DFT results

[harmonic transition-state theory on r2SCAN+rVV10//rev-vdW-DF2] the reaction CHNH* → HCN* + H* on Mo/N-terminated β-Mo2N(001) (remark: the same calculation in rev-vdW-DF2 missed its lab check on barriers): log10 of the forward rate coefficient in s⁻¹ at 200 °C = 2.5, log10 of the forward rate coefficient in s⁻¹ at 300 °C = 4.4, log10 of the forward rate coefficient in s⁻¹ at 400 °C = 5.8, log10 k_b (s⁻¹ per site, unit coverages) at 300 °C = 2.8
[harmonic transition-state theory on RPBE//rev-vdW-DF2] CH₃NH₂(ads) → CH₃(ads) + NH₂(ads) on mixed-terminated (Al/Rh) RhAl(110): log10 of the forward rate coefficient in s⁻¹ at 200 °C = -8.9, log10 of the forward rate coefficient in s⁻¹ at 300 °C = -5.1, log10 of the forward rate coefficient in s⁻¹ at 400 °C = -2.5, log10 k_b (s⁻¹ per site, unit coverages) at 300 °C = -2.9, log₁₀ of the surface reaction probability per collision from the gas phase at 300 °C = -18.0
[harmonic transition-state theory on optB88-vdW//rev-vdW-DF2] SiH₃I* → SiH₃* + I* on the Si-terminated Mo₃Si(110) surface (remark: the same calculation in rev-vdW-DF2 missed its lab check on barriers; it probably has a faster way to split): log10 of the forward rate coefficient in s⁻¹ at 200 °C = 11.8, log10 of the forward rate coefficient in s⁻¹ at 300 °C = 11.9, log10 of the forward rate coefficient in s⁻¹ at 400 °C = 12.0, log10 k_b (s⁻¹ per site, unit coverages) at 300 °C = 9.6, log₁₀ of the surface reaction probability per collision from the gas phase at 300 °C = 0.0
[harmonic transition-state theory on rev-vdW-DF2] the reaction CHCHCC* → C2H2* + C2* on Mo(321) (remark: this method missed its lab check on barriers): log10 of the forward rate coefficient in s⁻¹ at 200 °C = 5.6, log10 of the forward rate coefficient in s⁻¹ at 300 °C = 6.9, log10 of the forward rate coefficient in s⁻¹ at 400 °C = 7.8, log10 k_b (s⁻¹ per site, unit coverages) at 300 °C = 1.2
[harmonic transition-state theory on optB88-vdW//rev-vdW-DF2] elementary step Al(Me-amd)Cl₂* → AlCl₂* + Me-amd* on the Al/Ir-terminated IrAl (110) facet, Me-amd: N,N'-dimethylacetamidinate (remark: the same calculation in rev-vdW-DF2 missed its lab check on barriers): log10 of the forward rate coefficient in s⁻¹ at 200 °C = 11.4, log10 of the forward rate coefficient in s⁻¹ at 300 °C = 11.9, log10 of the forward rate coefficient in s⁻¹ at 400 °C = 12.2, log₁₀ of the surface reaction probability per collision from the gas phase at 300 °C = 0.0
[harmonic transition-state theory on r2SCAN+rVV10//rev-vdW-DF2] the reaction HBr* → Br* + H* on Si-terminated C54-TiSi2(111) (remark: the same calculation in rev-vdW-DF2 missed its lab check on barriers; the saddle is mainly another motion than the bond's breaking): log10 of the forward rate coefficient in s⁻¹ at 200 °C = 12.2, log10 of the forward rate coefficient in s⁻¹ at 300 °C = 12.2, log10 of the forward rate coefficient in s⁻¹ at 400 °C = 12.1, log10 k_b (s⁻¹ per site, unit coverages) at 300 °C = 2.1, log₁₀ of the surface reaction probability per collision from the gas phase at 300 °C = -0.4
[harmonic transition-state theory on optB88-vdW//rev-vdW-DF2] the reaction C2H6* → 2 CH3* on Al/Ni-terminated NiAl(110) (remark: the same calculation in rev-vdW-DF2 missed its lab check on barriers; the surface itself rearranges): log10 of the forward rate coefficient in s⁻¹ at 200 °C = -18.2, log10 of the forward rate coefficient in s⁻¹ at 300 °C = -13.1, log10 of the forward rate coefficient in s⁻¹ at 400 °C = -9.5, log10 k_b (s⁻¹ per site, unit coverages) at 300 °C = -1.9, log₁₀ of the surface reaction probability per collision from the gas phase at 300 °C = -24.9
[harmonic transition-state theory on RPBE//rev-vdW-DF2] CH₂OH(ads) → CH₂(ads) + OH(ads) on mixed-terminated (Ni/Si) NiSi(111): log10 of the forward rate coefficient in s⁻¹ at 200 °C = 6.5, log10 of the forward rate coefficient in s⁻¹ at 300 °C = 7.7, log10 of the forward rate coefficient in s⁻¹ at 400 °C = 8.5, log10 k_b (s⁻¹ per site, unit coverages) at 300 °C = -7.3
[harmonic transition-state theory on r2SCAN+rVV10//rev-vdW-DF2] cleavage of fluorine from surface-bound SiFI₃, with SiI₃ and F both staying adsorbed, on tetragonal MoSi₂(112) terminated by silicon (remark: the same calculation in rev-vdW-DF2 missed its lab check on barriers; an adsorbate has partly split; the path may rise further; a lower path, on which other bonds change too, may exist; the barrier may be far too high, as the path may not begin at the reactant's lowest pose; only an estimate, as no saddle converged): log10 of the forward rate coefficient in s⁻¹ at 200 °C = -9.0, log10 of the forward rate coefficient in s⁻¹ at 300 °C = -5.5, log10 of the forward rate coefficient in s⁻¹ at 400 °C = -3.0
[harmonic transition-state theory on r2SCAN+rVV10//rev-vdW-DF2] H abstraction from HCOOH* to give HCOO* and H* on Ru(0001) bearing 1.3 PhEt per nm², 1.59 nm² cell, PhEt: ethylbenzene (remark: the same calculation in rev-vdW-DF2 missed its lab check on clean surfaces' barriers): log10 of the forward rate coefficient in s⁻¹ at 200 °C = 12.2, log10 of the forward rate coefficient in s⁻¹ at 300 °C = 12.4, log10 of the forward rate coefficient in s⁻¹ at 400 °C = 12.5, log10 k_b (s⁻¹ per site, unit coverages) at 300 °C = 0.1
[harmonic transition-state theory on r2SCAN+rVV10//rev-vdW-DF2] splitting of CCHCHCCHC* into CCHCHC* and CHC* on the (111) face of rhodium with preadsorbed iodine at 3.0 × 10¹⁴ cm⁻², lateral cell area: 1.01 nm² (remark: the same calculation in rev-vdW-DF2 missed its lab check on clean surfaces' barriers; the slab's lower magnetic state isn't used): log10 of the forward rate coefficient in s⁻¹ at 200 °C = -2.3, log10 of the forward rate coefficient in s⁻¹ at 300 °C = 0.5, log10 of the forward rate coefficient in s⁻¹ at 400 °C = 2.4, log10 k_b (s⁻¹ per site, unit coverages) at 300 °C = -1.1
[harmonic transition-state theory on rev-vdW-DF2] elementary step *Al(CH₃)₃Cl + *WCl₄ → *Al(CH₃)₂Cl + *W(CH₃)Cl₄ on the W(110) surface (remark: this method missed its lab check on barriers; a bond is so stretched that an adsorbate may be little more than its pieces; the barrier may be far too high, as the path may not begin at the reactant's lowest pose; the path may not begin at the reactant's pose; only an estimate, as no saddle converged): base-10 logarithm of the per-site forward rate constant in s⁻¹ at 200 °C and unit coverages = -4.7, base-10 logarithm of the per-site forward rate constant in s⁻¹ at 300 °C and unit coverages = -1.4, base-10 logarithm of the per-site forward rate constant in s⁻¹ at 400 °C and unit coverages = 0.9
[harmonic transition-state theory on optB88-vdW//rev-vdW-DF2] reaction Sc(CH3C(O)CHC(CH2)O)(acac)* → Sc(acac)* + CH3C(O)CHC(CH2)O* on Al/Sc-terminated Al3Sc(111), acac: acetylacetonate (remark: the same calculation in rev-vdW-DF2 missed its lab check on barriers): log10 of the forward rate coefficient in s⁻¹ at 200 °C = -9.2, log10 of the forward rate coefficient in s⁻¹ at 300 °C = -5.3, log10 of the forward rate coefficient in s⁻¹ at 400 °C = -2.6, log10 k_b (s⁻¹ per site, unit coverages) at 300 °C = 0.8
[harmonic transition-state theory on RPBE//rev-vdW-DF2] the reaction CCHC* → CHC* + C* on Ir(111): log10 of the forward rate coefficient in s⁻¹ at 200 °C = 0.9, log10 of the forward rate coefficient in s⁻¹ at 300 °C = 3.2, log10 of the forward rate coefficient in s⁻¹ at 400 °C = 4.8, log10 k_b (s⁻¹ per site, unit coverages) at 300 °C = 3.4
[harmonic transition-state theory on RPBE//rev-vdW-DF2] the reaction CHCHCHCHCCCHCH* → CHCHCCCHCH* + C2H2* on Si-terminated IrSi(011) (axes b < a < c): log10 of the forward rate coefficient in s⁻¹ at 200 °C = -0.6, log10 of the forward rate coefficient in s⁻¹ at 300 °C = 1.8, log10 of the forward rate coefficient in s⁻¹ at 400 °C = 3.6, log10 k_b (s⁻¹ per site, unit coverages) at 300 °C = 0.1
[harmonic transition-state theory on RPBE//rev-vdW-DF2] decomposition of *CNH to *NH and *C over PtSi(011) with Si termination (axis convention b < a < c) (remark: the surface itself rearranges): log10 of the forward rate coefficient in s⁻¹ at 200 °C = -15.1, log10 of the forward rate coefficient in s⁻¹ at 300 °C = -10.5, log10 of the forward rate coefficient in s⁻¹ at 400 °C = -7.2, log10 k_b (s⁻¹ per site, unit coverages) at 300 °C = 0.7
[harmonic transition-state theory on r2SCAN+rVV10//rev-vdW-DF2] SiI₂CH₂CHCH₂(ads) → SiICH₂CHCH₂(ads) + I(ads) on Si-terminated RhSi(011) (MnP type, axes b < a < c) (remark: the same calculation in rev-vdW-DF2 missed its lab check on barriers; no saddle, as the path falls straight to the products): log10 of the forward rate coefficient in s⁻¹ at 200 °C = 11.2, log10 of the forward rate coefficient in s⁻¹ at 300 °C = 11.5, log10 of the forward rate coefficient in s⁻¹ at 400 °C = 11.7, log10 k_b (s⁻¹ per site, unit coverages) at 300 °C = 8.3
[harmonic transition-state theory on r2SCAN+rVV10//rev-vdW-DF2] AlHBr* → AlH* + Br* on the Al-terminated Al₃Ta(110) surface (remark: the same calculation in rev-vdW-DF2 missed its lab check on barriers): log10 of the forward rate coefficient in s⁻¹ at 200 °C = 6.4, log10 of the forward rate coefficient in s⁻¹ at 300 °C = 7.4, log10 of the forward rate coefficient in s⁻¹ at 400 °C = 8.2, log10 k_b (s⁻¹ per site, unit coverages) at 300 °C = 12.1
[harmonic transition-state theory on optB88-vdW//rev-vdW-DF2] *Ti(NH₃)F₂ → *Ti(NH₂)F₂ + *H on the N/Ti-terminated TiN(100) facet (remark: the same calculation in rev-vdW-DF2 missed its lab check on barriers; the barrier may be too low, as DFT didn't follow the whole path): log10 of the forward rate coefficient in s⁻¹ at 200 °C = 6.7, log10 of the forward rate coefficient in s⁻¹ at 300 °C = 7.7, log10 of the forward rate coefficient in s⁻¹ at 400 °C = 8.3, log10 k_b (s⁻¹ per site, unit coverages) at 300 °C = 5.5
[harmonic transition-state theory on r2SCAN+rVV10//rev-vdW-DF2] reaction Ta(N(CH3)2)(NH)* → Ta(N(CH3)2)N* + H* on N-terminated ε-TaN(10-11) (remark: the same calculation in rev-vdW-DF2 missed its lab check on barriers): log10 of the forward rate coefficient in s⁻¹ at 200 °C = 7.2, log10 of the forward rate coefficient in s⁻¹ at 300 °C = 8.4, log10 of the forward rate coefficient in s⁻¹ at 400 °C = 9.2, log10 k_b (s⁻¹ per site, unit coverages) at 300 °C = -0.2
[harmonic transition-state theory on r2SCAN+rVV10//rev-vdW-DF2] elementary step Ti(CH₃)Cl₃* + H* ⟶ Ti(CH₃)Cl₂* + HCl* on Al-terminated γ-phase TiAl(110) (remark: the same calculation in rev-vdW-DF2 missed its lab check on barriers; the energy of spin polarization is rev-vdW-DF2's; the slab's lower magnetic state isn't used): base-10 logarithm of the per-site forward rate constant in s⁻¹ at 200 °C and unit coverages = -10.6, base-10 logarithm of the per-site forward rate constant in s⁻¹ at 300 °C and unit coverages = -6.2, base-10 logarithm of the per-site forward rate constant in s⁻¹ at 400 °C and unit coverages = -3.1, log10 k_b (s⁻¹ per site, unit coverages) at 300 °C = 11.8
[harmonic transition-state theory on r2SCAN+rVV10//rev-vdW-DF2] reaction Co(acac)* → Co* + acac* on Al/Co-terminated CoAl(110), acac: acetylacetonate (remark: the same calculation in rev-vdW-DF2 missed its lab check on barriers; the energy of spin polarization is rev-vdW-DF2's; the program warned about an electronic state; may be too high, as its change with spin is borrowed; DFT didn't follow the whole path; the slab's lower magnetic state isn't used): log10 of the forward rate coefficient in s⁻¹ at 200 °C = 0.7, log10 of the forward rate coefficient in s⁻¹ at 300 °C = 3.0, log10 of the forward rate coefficient in s⁻¹ at 400 °C = 4.6, log10 k_b (s⁻¹ per site, unit coverages) at 300 °C = 4.2
[harmonic transition-state theory on optB88-vdW//rev-vdW-DF2] CH₃NHCH₂* dissociation to CH₃NHCH* + H* at the (111) surface of copper (remark: the same calculation in rev-vdW-DF2 missed its lab check on barriers): log10 of the forward rate coefficient in s⁻¹ at 200 °C = 3.9, log10 of the forward rate coefficient in s⁻¹ at 300 °C = 5.6, log10 of the forward rate coefficient in s⁻¹ at 400 °C = 6.9, log10 k_b (s⁻¹ per site, unit coverages) at 300 °C = 7.9
[harmonic transition-state theory on rev-vdW-DF2] surface reaction CH₃CH₂CH₂* → CH₃CHCH₂* + H* on the Ni-terminated δ-Ni₂Si(100) surface (axes b < a < c) (remark: this method missed its lab check on barriers): log10 of the forward rate coefficient in s⁻¹ at 200 °C = 12.6, log10 of the forward rate coefficient in s⁻¹ at 300 °C = 12.7, log10 of the forward rate coefficient in s⁻¹ at 400 °C = 12.8, log10 k_b (s⁻¹ per site, unit coverages) at 300 °C = 9.0
[harmonic transition-state theory on r2SCAN+rVV10//rev-vdW-DF2] fragmentation of adsorbed SiFCH₃ into CH₃ and SiF adspecies on Si-terminated NiSi₂(111) (remark: the same calculation in rev-vdW-DF2 missed its lab check on barriers): log10 of the forward rate coefficient in s⁻¹ at 200 °C = -0.3, log10 of the forward rate coefficient in s⁻¹ at 300 °C = 1.9, log10 of the forward rate coefficient in s⁻¹ at 400 °C = 3.5, log10 k_b (s⁻¹ per site, unit coverages) at 300 °C = 0.5
[harmonic transition-state theory on RPBE//rev-vdW-DF2] the reaction SiI3N(C(CH3)(NCH(CH3)2))(CH(CH3)2)* → SiI2N(C(CH3)(NCH(CH3)2))(CH(CH3)2)* + I* on Co/Si-terminated CoSi(100) (remark: an adsorbate has partly split; a lower, chelated state may have been missed; only an estimate, as no saddle converged): log10 of the forward rate coefficient in s⁻¹ at 200 °C = 11.1, log10 of the forward rate coefficient in s⁻¹ at 300 °C = 11.3, log10 of the forward rate coefficient in s⁻¹ at 400 °C = 11.4
[harmonic transition-state theory on r2SCAN+rVV10//rev-vdW-DF2] SiHCl* dissociation to SiH* + Cl* at the (0001) surface of cobalt (remark: the same calculation in rev-vdW-DF2 missed its lab check on barriers): log10 of the forward rate coefficient in s⁻¹ at 200 °C = 12.1, log10 of the forward rate coefficient in s⁻¹ at 300 °C = 12.1, log10 of the forward rate coefficient in s⁻¹ at 400 °C = 12.2, log10 k_b (s⁻¹ per site, unit coverages) at 300 °C = 7.5
[harmonic transition-state theory on optB88-vdW//rev-vdW-DF2] reaction Zr(CH3)Cp2* → Zr(CH3)(Cp)* + (Cp)* on Si-terminated ZrSi2(021) (axes c < a < b) (remark: the same calculation in rev-vdW-DF2 missed its lab check on barriers; DFT didn't follow the whole path; further bonds break past the saddle): log10 of the forward rate coefficient in s⁻¹ at 200 °C = 5.7, log10 of the forward rate coefficient in s⁻¹ at 300 °C = 7.1, log10 of the forward rate coefficient in s⁻¹ at 400 °C = 8.1, log10 k_b (s⁻¹ per site, unit coverages) at 300 °C = 4.6
[harmonic transition-state theory on rev-vdW-DF2] the reaction cyclo[CH(SiH2)CHCHCHCH]* → (Cp)* + SiH2* on Si-terminated TaSi2(10-12) (remark: this method missed its lab check on barriers): log10 of the forward rate coefficient in s⁻¹ at 200 °C = 3.6, log10 of the forward rate coefficient in s⁻¹ at 300 °C = 5.5, log10 of the forward rate coefficient in s⁻¹ at 400 °C = 6.8, log10 k_b (s⁻¹ per site, unit coverages) at 300 °C = 7.1
[harmonic transition-state theory on optB88-vdW//rev-vdW-DF2] the reaction CH3C(CH3)CH3* → CH3C(CH2)CH3* + H* on Al-terminated RuAl(100) (remark: the same calculation in rev-vdW-DF2 missed its lab check on barriers): log10 of the forward rate coefficient in s⁻¹ at 200 °C = -0.4, log10 of the forward rate coefficient in s⁻¹ at 300 °C = 2.1, log10 of the forward rate coefficient in s⁻¹ at 400 °C = 3.8, log10 k_b (s⁻¹ per site, unit coverages) at 300 °C = 3.9
[harmonic transition-state theory on RPBE//rev-vdW-DF2] Pt(CH₃)(CO)(a) → Pt(CH₃)(a) + CO(a) on the platinum (111) surface: log10 of the forward rate coefficient in s⁻¹ at 200 °C = 8.9, log10 of the forward rate coefficient in s⁻¹ at 300 °C = 9.6, log10 of the forward rate coefficient in s⁻¹ at 400 °C = 10.1, log10 k_b (s⁻¹ per site, unit coverages) at 300 °C = 9.6
[harmonic transition-state theory on r2SCAN+rVV10//rev-vdW-DF2] reaction hfac* → CF2C(O)CHC(CF3)O* + F* on Al-terminated θ-CuAl2(001), hfac: hexafluoroacetylacetonate (remark: the same calculation in rev-vdW-DF2 missed its lab check on barriers; the surface itself rearranges): log10 of the forward rate coefficient in s⁻¹ at 200 °C = 10.4, log10 of the forward rate coefficient in s⁻¹ at 300 °C = 10.9, log10 of the forward rate coefficient in s⁻¹ at 400 °C = 11.3